Computed values

GGA-PBE run on SnAgEr (space group P63mc) finished: ρ = 9.22 g/cm^3, decomposition energy (negative if stable) = -81 meV atom⁻¹, total density of states (TDOS) at E_F = 0.15 per eV per atom
r2SCAN+U run on VNaO2 (space group I41/a) finished: ρ = 4.26 g/cm^3, decomposition energy (negative if stable) = 31 meV atom⁻¹
r2SCAN+rVV10 run on orthorhombic PbCsCl3 (space group Pnma) finished: ρ = 4.29 g/cm^3, decomposition energy (negative if stable) = 10 meV atom⁻¹, atomization energy per atom = 3.39 eV/atom; vs experiment: density 4.24 g/cm³ (orthorhombic, 298 K)
r2SCAN+rVV10 run on Sn2Sb2Te5 (space group P-3m1) finished: ρ = 6.39 g/cm^3, atomization energy per atom = 2.98 eV/atom